PBEsol predicts that monoclinic CuCo in C2 has a formation enthalpy of 0.1 eV atom⁻¹. PET-OMat-S (machine-learned potential) gives tetragonal Al2Co5Ti3 in P4/mmm a formation enthalpy of -0.5 eV atom⁻¹. r2SCAN predicts that orthorhombic Sn2Cu5In in Pmm2 has a formation enthalpy of 0.1 eV atom⁻¹. PBEsol gives NbCr6Mo in P4/mmm a formation enthalpy of 0.1 eV atom⁻¹.